| formula | space group | system | functional | remark | result |
|---|---|---|---|---|---|
| MoVN | P4/nmm | - | PET-MAD-S 1.6 (machine-learned potential) | - | volume 11.1 Å3/atom |
| LiMg2NS | P4/mmm | - | rMGGAC | - | computed band gap Eg 2.66 eV |
| WMoSi2 | Imm2 | - | r2SCAN+D3(BJ)-ATM+SOC | - | volume 14.7 Å3/atom |
| GaYSi₂O₇ | C2 | - | PET-OMAD-S (machine-learned potential) | - | G_VRH 62.14 GPa; VRH Young's modulus 163.7 GPa; highest Gamma-point phonon wavenumber of the calculated cell 989.1 cm-1; ΔE_mix vs. C2/m Y₂Si₂O₇ and C2/m Ga₂Si₂O₇ 9.487 meV/atom; isotropic Poisson ratio (VRH) 0.317; longitudinal wave velocity of the polycrystalline aggregate 7.317 km/s |
| Ag2SeI4 | I4/m | - | optB88-vdW | - | elastic stiffness c13 9.66 GPa; elastic stiffness c33 30.52 GPa; elastic stiffness c44 5.88 GPa; isotropic Poisson ratio (VRH) 0.296; longitudinal wave velocity of the polycrystalline aggregate 2.222 km/s; transverse elastic wave velocity in the polycrystal 1.196 km/s |
| GaP3 | R-3m | - | HSEsol | - | computed band gap Eg 0.00 eV |
| Al₃Zn₃Ag₂ | R32 | - | r2SCAN+SOC | - | volume 15.8 Å3/atom |
| ReW₂TaP₄ | C2 | - | WC | - | density of states within about 0.2 eV of the Fermi energy 0.427 states/eV per atom |
| SiGeO4 | P1 | +0.5% biaxial strain in the (100) plane | HSE06+BSE | - | ground-state direct-exciton binding energy 1.192 eV; E_opt (first bright exciton) 5.391 eV; refractive index n at 589 nm with electron-hole interaction 1.703 |
| PtRhLaCa | Amm2 | - | DFT-PBEsol | - | G_VRH 27.74 GPa; VRH Young's modulus 74.43 GPa; isotropic Poisson ratio (VRH) 0.341; longitudinal wave velocity of the polycrystalline aggregate 3.618 km/s; transverse elastic wave velocity in the polycrystal 1.776 km/s; Debye temperature derived from elastic moduli 210.3 K |
| TiAu3 | P4/mmm | - | DFT (LDA) | - | volume 16.4 Å3/atom |
| HfSn2S2Se4 | P3m1 | - | rVV10 | without LO-TO splitting | ω_max(Γ) 309 cm-1 |